Simulation summary

At the DFT-PBE level, EuCaMn4P4 (#10) (+1.6% biaxial strain in the (001) plane, other dimensions held) shows an avg. NN distance rNN of 2.407 Å, a distance from calcium to the closest atom in its first coordination shell of 2.932 Å and a first-shell Ca bond distance (max.) of 2.945 Å.
At the PBE+D3(BJ) level, MgZn3O4 (#156) shows a volume per atom of 12.1 Å^3/atom.
According to DFT (LDA), Pb2GeSi (#160) (on the lattice of Sn2GeSi) has a density of states within about 0.2 eV of the Fermi energy of 0.589 states/eV per atom and an avg. Fermi velocity vF of 7.153 10⁵ m/s.
According to DFT (LDA), CrVS4 (P-6m2) has a density of states within about 0.2 eV of the Fermi energy of 0.494 states/eV per atom and a largest single-site spin moment (m_max) of 0.000 Bohr magnetons.